Computed values

Q: What does GGA-PBEsol give for substitutional Sc on the In site (Sc_In) in zinc-blende InP (F-43m, no. 216) (electrically neutral)?
A: The distance from Sc to P (the 4 nearest P) is 2.54 Å and the stretching force constant between Sc and P (the 4 nearest P) is 5.8 eV/Å².